DFT results

| Formula | Symmetry | System | Theory | Result |
|---|---|---|---|---|
| TiRhAs | P31m, #157 | Mn<sub>Ti</sub>, 1 out of 9 | hybrid DFT (HSE06) | density of electronic states g(E) within roughly 0.4 eV on either side of the Fermi level 0.417 states/eV per atom; spin polarization around the Fermi energy 3.59 %; net μ<sub>spin</sub> per cell 2.861 μ_B; max. atomic spin moment m<sub>s</sub> 4.314 μ_B |
| ordered Hf<sub>0.2</sub>Ti<sub>0.8</sub>S<sub>2</sub> | P-3m1, #164 | neutral V<sub>S</sub> (site 5 of 5), 45-atom cell, μ<sub>i</sub> = μ<sub>i</sub>(pure element) | PET-OMat-S+D3(BJ) (machine-learned potential) | formation energy 3.40 eV |
| Sc2SiS | R-3m | (11-20) surface, 5.5 Å film | DFT (r2SCAN) | WF 4.03 eV |
| lanthanum ferrite(11-20) surface | R-3c, #167 | t<sub>film</sub> = 8.2 Å | PET-OMat-S (machine-learned potential) | surface energy per unit area 0.86 J/m² |